{"formula": "cleavage of the Si–O bond by aqueous HF2⁻ in the SiH2(GeH3)-OH cluster model of SiGe", "case": "3 further explicit waters, etchant at 1 mol/L, associative path", "xc": "LC-ωPBE-D3(BJ)/SMD//B3LYP-D4", "remark": "this method missed its lab check; rough, as its top isn't a saddle", "Gibbs energy of activation at 25 °C taken as the largest increase from the reactants or any preceding minimum [kJ/mol]": 51.5, "log10 of the per-bond transition state theory rate in s⁻¹ at 25 °C in 1 M etchant": 3.8}
{"formula": "cleavage of the Ge-Ge linkage in Ge(OGeH3)(GeH3)2-GeH3, a cluster model of Ge beneath its native oxide, by aqueous HF2⁻", "case": "3 further explicit waters, etchant at 1 mol/L, an alternative to the lowest path found, associative path", "xc": "ωB97M-V/SMD//B3LYP-D4", "remark": "this method missed its lab check; rough, as a constrained structure stands in for a saddle; ωB97M-V's barriers for Ge and SiGe are far above those from measured etch rates", "Gibbs energy of activation at 25 °C taken as the largest increase from the reactants or any preceding minimum [kJ/mol]": 123.5}
{"formula": "the aqueous cleavage of the Si-N bond of Si(NH2)2(OH)-NHSiH3 (a cluster model of silicon nitride) by H3PO4", "case": "1 further explicit water, etchant at 1 mol/L, associative path", "xc": "LC-ωPBE-D3(BJ)/SMD//B3LYP-D4", "remark": "this method missed its lab check; probably overstates the barrier, as another protonated group would leave first; ωB97M-V's Si-N barriers are far below those from measured etch rates", "Gibbs energy of activation at 25 °C taken as the largest increase from the reactants or any preceding minimum [kJ/mol]": 36.6, "log10 of the per-bond transition state theory rate in s⁻¹ at 25 °C in 1 M etchant": 6.4}
{"formula": "Si(SiH3)3-H + HF (Si-H cleavage in water, Si cluster model)", "case": "4 further explicit waters, etchant at 1 mol/L, associative path", "xc": "PBE0-D3(BJ)/SMD//B3LYP-D4", "remark": "this method missed its lab check", "Gibbs energy of activation at 25 °C taken as the largest increase from the reactants or any preceding minimum [kJ/mol]": 89.0, "log10 of the per-bond transition state theory rate in s⁻¹ at 25 °C in 1 M etchant": -2.8}
{"formula": "acid hydrolysis of the Si-O bond in Si(OH)3-OH by aqueous H3O⁺", "case": "6 further explicit waters, etchant at 1 mol/L, an alternative to the lowest path found, associative path", "xc": "ωB97M-V/SMD//B3LYP-D4", "remark": "this method missed its lab check; probably too high, as the hydronium must stay beside the bond", "Gibbs energy of activation at 25 °C taken as the largest increase from the reactants or any preceding minimum [kJ/mol]": 63.9}
{"formula": "the aqueous cleavage of the Si-O bond of Si(OSiH3)(OH)2-OH (a cluster model of SiO2) by F⁻ with NH4⁺", "case": "3 further explicit waters, etchant at 1 mol/L, its parts already together, associative path", "xc": "LC-ωPBE-D3(BJ)/SMD//B3LYP-D4", "remark": "this method missed its lab check", "Gibbs energy of activation at 25 °C taken as the largest increase from the reactants or any preceding minimum [kJ/mol]": 62.0, "log10 of the Eyring rate constant per bond (s⁻¹) at 25 °C and 1 M preassociated etchant": 1.9}
{"formula": "the aqueous cleavage of the Ti-O bond of TiF3-OSi(OH)3 (a cluster model of a silicate of Ti) by HCl", "case": "3 further explicit waters, etchant at 1 mol/L, its parts already together, a path on which the metal first binds the new group", "xc": "PBE0-D3(BJ)/SMD//B3LYP-D4", "remark": "this method missed its lab check; rough, as its top isn't a saddle; the metal has fewer neighbors than in many solids, so may react far more easily than its film; the metal may hold too few waters; ωB97M-V's barriers on metals are below measured ones; forms with a further bridge, which can be much lower, were left out", "Gibbs energy of activation at 25 °C taken as the largest increase from the reactants or any preceding minimum [kJ/mol]": 37.9, "log10 of the Eyring rate constant per bond (s⁻¹) at 25 °C and 1 M preassociated etchant": 6.2}
{"formula": "aqueous H2SO5 oxidation of the Si–H bond in the SiGe model cluster SiH2(GeH3)–H", "case": "3 further explicit waters, etchant at 1 mol/L, its parts already together, one-step oxidation", "xc": "ωB97M-V/C-PCM//B3LYP-D4", "remark": "this method missed its lab check; B3LYP-D4 and ωB97M-V disagree, so the saddle may be misplaced; probably too high, as this functional overestimates saddles with a long O-O bond", "Gibbs energy of activation at 25 °C taken as the largest increase from the reactants or any preceding minimum [kJ/mol]": 158.2, "log10 of the Eyring rate constant per bond (s⁻¹) at 25 °C and 1 M preassociated etchant": -14.9}
{"formula": "Si–Ge bond oxidation by aqueous H2O2/HCl in the SiH(OH)2-GeH3 cluster model of SiGe", "case": "3 further explicit waters, etchant at 1 mol/L, its parts already together, multistep oxidation", "xc": "ωB97M-V/C-PCM//B3LYP-D4", "remark": "this method missed its lab check; ωB97M-V's barriers for Ge and SiGe are far above those from measured etch rates", "Gibbs energy of activation at 25 °C taken as the largest increase from the reactants or any preceding minimum [kJ/mol]": 77.7, "log10 of the Eyring rate constant per bond (s⁻¹) at 25 °C and 1 M preassociated etchant": -0.8}
{"formula": "oxidative attack of H2O2 together with HCl on the Si–Si bond of the silicon model cluster SiHF2-SiH3 in water", "case": "3 further explicit waters, etchant at 1 mol/L, its parts already together, an alternative to the lowest path found, one-step oxidation", "xc": "DLPNO-CCSD(T)/CBS//B3LYP-D4 plus ωB97M-V/SMD solvation", "remark": "this method missed its lab check", "Gibbs energy of activation at 25 °C taken as the largest increase from the reactants or any preceding minimum [kJ/mol]": 82.2}
{"formula": "the aqueous oxidation of the Si-As bond of SiH2(OH)-AsH2 (a cluster model of arsenic-doped silicon) by H2O2 with HF", "case": "3 further explicit waters, etchant at 1 mol/L, its parts already together, a second alternative to the lowest path found, multistep oxidation", "xc": "ωB97M-V/SMD//B3LYP-D4", "remark": "this method missed its lab check; probably too high, as this functional overestimates saddles with a long O-O bond", "Gibbs energy of activation at 25 °C taken as the largest increase from the reactants or any preceding minimum [kJ/mol]": 119.5}
{"formula": "aqueous Si-O scission with F⁻ as the etching species (Si(OH)2F-OSi(OH)3 cluster for SiO2)", "case": "6 further explicit waters, etchant at 1 mol/L, associative path", "xc": "PBE0-D3(BJ)/SMD//B3LYP-D4", "remark": "this method missed its lab check", "Gibbs energy of activation at 25 °C taken as the largest increase from the reactants or any preceding minimum [kJ/mol]": 64.6, "log10 of the per-bond transition state theory rate in s⁻¹ at 25 °C in 1 M etchant": 1.5}
{"formula": "aqueous Si(SiH3)3–Br + F⁻ reaction (Si–Br scission, cluster model of Si after halogen etching)", "case": "6 further explicit waters, etchant at 1 mol/L, associative path", "xc": "r²SCAN-D4/SMD//B3LYP-D4", "remark": "this method missed its lab check; rough, as its top isn't a saddle", "Gibbs energy of activation at 25 °C taken as the largest increase from the reactants or any preceding minimum [kJ/mol]": 26.0, "log10 of the per-bond transition state theory rate in s⁻¹ at 25 °C in 1 M etchant": 8.2}
{"formula": "aqueous oxidation of the Si-As bond of SiF3-AsH2 (a cluster model of arsenic-doped silicon) by peracetic acid", "case": "3 further explicit waters, etchant at 1 mol/L, an alternative to the lowest path found, multistep oxidation", "xc": "LC-ωPBE-D3(BJ)/SMD//B3LYP-D4", "remark": "this method missed its lab check; rough, as a constrained structure stands in for a saddle", "Gibbs energy of activation at 25 °C taken as the largest increase from the reactants or any preceding minimum [kJ/mol]": 80.0}
{"formula": "oxidation of the Ge-Ge bond of cluster-model germanium, Ge(GeH3)2(OH)-GeH3, by H2O2 with added F⁻ in water", "case": "3 further explicit waters, etchant at 1 mol/L, its parts already together, multistep oxidation", "xc": "LC-ωPBE-D3(BJ)/SMD//B3LYP-D4", "remark": "this method missed its lab check; ωB97M-V's barriers for Ge and SiGe are far above those from measured etch rates", "Gibbs energy of activation at 25 °C taken as the largest increase from the reactants or any preceding minimum [kJ/mol]": 151.6, "log10 of the Eyring rate constant per bond (s⁻¹) at 25 °C and 1 M preassociated etchant": -13.8}
{"formula": "aqueous Ta-O scission with F⁻ as the etching species (TaO(OH)2-OTaO(OH)2 cluster for Ta2O5)", "case": "1 further explicit water, etchant at 1 mol/L, a path on which the metal first binds the new group", "xc": "ωB97M-V/SMD//B3LYP-D4", "remark": "this method missed its lab check; the metal has fewer neighbors than in many solids, so may react far more easily than its film; the metal may hold too few waters; with so few waters the barrier may be far off; ωB97M-V's barriers on metals are below measured ones; forms with a further bridge, which can be much lower, were left out", "Gibbs energy of activation at 25 °C taken as the largest increase from the reactants or any preceding minimum [kJ/mol]": 46.9, "log10 of the per-bond transition state theory rate in s⁻¹ at 25 °C in 1 M etchant": 4.6}
{"formula": "Si-H bond of Si(SiH3)(OH)2-H, a model cluster for silicon, oxidized by aqueous H2O2 in the presence of F⁻", "case": "3 further explicit waters, etchant at 1 mol/L, its parts already together, an alternative to the lowest path found, multistep oxidation", "xc": "ωB97M-V/C-PCM//B3LYP-D4", "remark": "this method missed its lab check; probably too high, as this functional overestimates saddles with a long O-O bond", "Gibbs energy of activation at 25 °C taken as the largest increase from the reactants or any preceding minimum [kJ/mol]": 105.9}
{"formula": "aq. H2O2 oxidation of GeH2(SiH3)-SiH3 (Ge-Si bond, SiGe cluster model)", "case": "4 further explicit waters, etchant at 1 mol/L, multistep oxidation", "xc": "ωB97M-V/SMD//B3LYP-D4", "remark": "this method missed its lab check; ωB97M-V's barriers for Ge and SiGe are far above those from measured etch rates", "Gibbs energy of activation at 25 °C taken as the largest increase from the reactants or any preceding minimum [kJ/mol]": 120.1, "log10 of the per-bond transition state theory rate in s⁻¹ at 25 °C in 1 M etchant": -8.2, "log10 of the bimolecular Eyring rate constant per bond (L mol⁻¹ s⁻¹, 25 °C, dilute limit)": -8.2}
{"formula": "reaction of H3PO4 with Y(OH)2(H2O)–OY(OH)2(H2O) (model compound for Y2O3) that cleaves the Y–O linkage in aqueous solution", "case": "3 further explicit waters, etchant at 1 mol/L, a path on which the metal first binds the new group", "xc": "PBE0-D3(BJ)/SMD//B3LYP-D4", "remark": "this method missed its lab check; the metal has fewer neighbors than in many solids, so may react far more easily than its film; the metal may hold too few waters; ωB97M-V's barriers on metals are below measured ones; forms with a further bridge, which can be much lower, were left out", "Gibbs free energy barrier at 25 °C (largest rise from the reactants or any preceding minimum, including off-path minima) [kJ/mol]": 53.3, "log10 of the per-bond transition state theory rate in s⁻¹ at 25 °C in 1 M etchant": 3.4}
{"formula": "Si-O bond cleavage in the Si(OH)3-OC(O)CH3 cluster model of deposited SiO2 by the OH⁻ anion in aqueous solution", "case": "3 further explicit waters, etchant at 1 mol/L, associative path", "xc": "PBE0-D3(BJ)/SMD//B3LYP-D4", "remark": "this method missed its lab check", "Gibbs energy of activation at 25 °C taken as the largest increase from the reactants or any preceding minimum [kJ/mol]": 54.8, "log10 of the per-bond transition state theory rate in s⁻¹ at 25 °C in 1 M etchant": 3.2}
{"formula": "Si-O bond-breaking step in wet etching of a silylated oxide or low-k film by aqueous OH⁻ (cluster model Si(CH2Cl)(CH3)2-OSiH3)", "case": "3 further explicit waters, etchant at 1 mol/L, associative path", "xc": "PBE0-D3(BJ)/SMD//B3LYP-D4", "remark": "this method missed its lab check", "Gibbs energy of activation at 25 °C taken as the largest increase from the reactants or any preceding minimum [kJ/mol]": 70.9, "log10 of the per-bond transition state theory rate in s⁻¹ at 25 °C in 1 M etchant": 0.4}
{"formula": "the aqueous cleavage of the Si-Si bond of SiH-Si at a corner of a ten-atom cage cut from silicon and capped with H, as on a (111) face (a cluster model of silicon) by acid hydrolysis with H3O⁺", "case": "3 further explicit waters, etchant at 1 mol/L, direct path with no adduct", "xc": "ωB97M-V/C-PCM//B3LYP-D4", "remark": "this method missed its lab check; probably too high, as the hydronium must stay beside the bond", "Gibbs energy of activation at 25 °C taken as the largest increase from the reactants or any preceding minimum [kJ/mol]": 204.3, "log10 of the per-bond transition state theory rate in s⁻¹ at 25 °C in 1 M etchant": -23.0}
{"formula": "the aqueous cleavage of the B-O bond of B(OH)2-OSi(OH)3 (a cluster model of borosilicate glass) by H3PO4", "case": "4 further explicit waters, etchant at 1 mol/L, an alternative to the lowest path found, associative path", "xc": "ωB97M-V/SMD//B3LYP-D4", "remark": "this method missed its lab check", "Gibbs energy of activation at 25 °C taken as the largest increase from the reactants or any preceding minimum [kJ/mol]": 57.3}
{"formula": "aqueous cleavage of the Si-O bond of Si(OH)2-O in the ring Si(OH)2O(SiH2O)2 (a cluster model of strained SiO2) by HF with HCl", "case": "3 further explicit waters, etchant at 1 mol/L, its parts already together, an alternative to the lowest path found, associative path", "xc": "ωB97M-V/C-PCM//B3LYP-D4", "remark": "this method missed its lab check", "Gibbs energy of activation at 25 °C taken as the largest increase from the reactants or any preceding minimum [kJ/mol]": 69.4}